InGaZnO4 in the amorphous state, O atom (bonded to 1 In and 2 Ga; 3.39 Å from the defect) at interstitial H (charge -1; as a hydroxyl; nearest metals Ga at 2.2 Å, Ga at 2.5 Å, Ga at 2.7 Å, Zn at 2.8 Å and In at 3.0 Å); HSE06 on r²SCAN geometries (remark: such values missed their lab check; a learned potential made the glass; metals trap two of the electrons, and in HSE06 such forms are almost never as stable as charge +1; includes a lasting rearrangement of the glass); electric quadrupole coupling constant C_Q of the O-17 nucleus: 5.11 MHz